Crystal  Symmetry  Method  Calculated band gap [eV]
orthorhombic GdLuO3  Pnma  HSE06 hybrid DFT  6.05
Rb4Na3LiCa8I24  Cm  r²SCAN+rVV10  4.08
orthorhombic W3TeSe5  Cmc21  HSE06 hybrid DFT  1.37
rhombohedral KBa3TaO6  R-3c  HSE06 hybrid DFT  5.03
BiMg16Si7O31F  Cm  r²SCAN0  5.95
monoclinic LiMg2Cd2AlTe6  C2  HSE06+D3  2.75
orthorhombic ZnAlCrSe4  Imma  HSE06 hybrid DFT  1.84
orthorhombic TlCuS  Pnma  r²SCAN+rVV10  0.14
hexagonal Ti3O  P6222  r2SCAN meta-GGA  0.00
triclinic Tl3InSn3O12  P-1  G0W0 with spin-orbit coupling  1.57
orthorhombic ScTi3N4  Cmmm  r2SCAN meta-GGA  0.00
trigonal LaBr2  P-3m1  HSE06 hybrid DFT  0.00